CCl4 (space group Fdd2) by PBEsol+D3 => formation enthalpy -0.35 eV atom⁻¹